First-principles data

Task: estimate the PET-OMAD-S (machine-learned potential) result for In5As3Sb2 in I-4m2.
Answer: elastic constant C44 29.64 GPa, ν_H 0.303, empirical Vickers hardness estimate 3.234 GPa, polycrystalline longitudinal elastic wave velocity v_l 3.664 km/s, polycrystalline transverse sound velocity 1.949 km/s and θ_D from the mean sound velocity 207.1 K

Task: estimate the PBE result for InAlO3 (indium aluminum oxide) in R3m.
Answer: elastic constant C44 101.0 GPa, ν_H 0.296, polycrystalline longitudinal elastic wave velocity v_l 7.268 km/s, polycrystalline transverse sound velocity 3.910 km/s and θ_D from the mean sound velocity 580.2 K

Q: What does PET-OMat-S+D3(BJ) (machine-learned potential) give for Cs3RbWSeO6 in P3?
A: The elastic constant C44 is 3.46 GPa, the Γ-point frequency of the computational cell's topmost phonon branch is 867.9 cm⁻¹, the mixing energy relative to Cs4WSeO6 and Rb4WSeO6 in the P3 structure is -1.455 meV per atom, the ν_H is 0.362, the polycrystalline longitudinal elastic wave velocity v_l is 2.565 km/s and the polycrystalline transverse sound velocity is 1.193 km/s.

Task: estimate the PBEsol result for LuYOsAg in F-43m.
Answer: elastic constant C44 53.84 GPa, ν_H 0.328, polycrystalline longitudinal elastic wave velocity v_l 3.896 km/s, polycrystalline transverse sound velocity 1.973 km/s and θ_D from the mean sound velocity 242.8 K

Task: estimate the PET-MAD-S 1.6 (machine-learned potential) result for ZnSnAsSb in R3m.
Answer: elastic constant C44 19.86 GPa

Task: estimate the SevenNet-0 (machine-learned potential) result for tungsten trioxide (WO3) in P4/nmm.
Answer: elastic constant C44 56.75 GPa, ν_H 0.292, polycrystalline longitudinal elastic wave velocity v_l 6.867 km/s, polycrystalline transverse sound velocity 3.719 km/s and θ_D from the mean sound velocity 507.3 K
When WO3 (phase not stated) is measured, the Debye temperature is 380 K (1 to 55 K, calorimetric, heat capacity).

Q: What does PET-OMAD-S (machine-learned potential) give for In2Ga3PAs4 in R3m?
A: The elastic constant C44 is 26.93 GPa, the ν_H is 0.280, the empirical Vickers hardness estimate is 4.731 GPa, the polycrystalline longitudinal elastic wave velocity v_l is 4.421 km/s, the polycrystalline transverse sound velocity is 2.445 km/s and the θ_D from the mean sound velocity is 279.7 K.

Q: What does PET-MAD-S 1.6 (machine-learned potential) give for Ga6N5As in P3m1?
A: The elastic constant C44 is 70.27 GPa and the ν_H is 0.290.

Task: estimate the EAM (force field) result for the Fe-Co-Ni compound FeCo2Ni in I-4m2.
Answer: elastic constant C44 106.6 GPa, ν_H 0.342, polycrystalline longitudinal elastic wave velocity v_l 5.242 km/s, polycrystalline transverse sound velocity 2.567 km/s and θ_D from the mean sound velocity 383.7 K

Task: estimate the PET-OMAD-S (machine-learned potential) result for ZnSiN2 in R3m.
Answer: elastic constant C44 75.60 GPa, ν_H 0.278, polycrystalline longitudinal elastic wave velocity v_l 7.990 km/s, polycrystalline transverse sound velocity 4.431 km/s and θ_D from the mean sound velocity 671.8 K

Task: estimate the PBE result for InAlPAs in P3m1.
Answer: elastic constant C44 27.61 GPa, ν_H 0.274, polycrystalline longitudinal elastic wave velocity v_l 5.088 km/s, polycrystalline transverse sound velocity 2.841 km/s and θ_D from the mean sound velocity 322.6 K

Q: What does MACE-MPA-0 (machine-learned potential) give for InGaSc2O6 in R3?
A: The elastic constant C44 is 66.60 GPa, the Γ-point frequency of the computational cell's topmost phonon branch is 612.5 cm⁻¹, the ν_H is 0.309, the polycrystalline longitudinal elastic wave velocity v_l is 7.006 km/s, the polycrystalline transverse sound velocity is 3.684 km/s and the θ_D from the mean sound velocity is 539.1 K.

Task: estimate the MACE-MPA-0+D3(BJ) (machine-learned potential) result for MoCrS2Se2 in P3m1.
Answer: elastic constant C44 1.68 GPa and ν_H 0.322

Task: estimate the PET-MAD-S 1.6 (machine-learned potential) result for Cr2CO in P-6m2.
Answer: elastic constant C44 209.9 GPa, ν_H 0.250, polycrystalline longitudinal elastic wave velocity v_l 8.909 km/s, polycrystalline transverse sound velocity 5.141 km/s and θ_D from the mean sound velocity 837.2 K

Q: What does MACE-MPA-0 (machine-learned potential) give for the Fe-Pt-Ni compound FePtNi6 in P4/mmm?
A: The elastic constant C44 is 126.1 GPa and the ν_H is 0.307.

Task: estimate the PET-OMat-S (machine-learned potential) result for the Fe-Co-Pd compound Fe2CoPd in P4/mmm.
Answer: elastic constant C44 90.03 GPa